{"formula": "Si–Si bond scission by HF2⁻ in water for the silicon model cluster Si(SiH3)2(OH)–SiH3", "case": "1 further explicit water, etchant at 1 mol/L, associative path", "xc": "LC-ωPBE-D3(BJ)/SMD//B3LYP-D4", "remark": "this method missed its lab check; in ωB97M-V/SMD it lies below a neighboring minimum, so is no barrier from that side; with so few waters the separated reactants lie too high, so the etchant seems too reactive", "relative Gibbs energy of the third transition state (hydrogen transfer, 25 °C, separated reactants = 0) [kJ mol⁻¹]": 82.2}
{"formula": "cleavage of the Si–N bond by aqueous OH⁻ in the Si(NH2)3-NHSi(CH3)3 cluster model of SiCN", "case": "3 further explicit waters, etchant at 1 mol/L, associative path", "xc": "r2SCAN-D4/SMD//B3LYP-D4", "remark": "this method missed its lab check; in ωB97M-V/SMD it lies below a neighboring minimum, so is no barrier from that side", "free energy at 25 °C of the third activated complex (cleavage of the Si-N bond) with the separated reactants taken as zero [kJ mol⁻¹]": 45.4}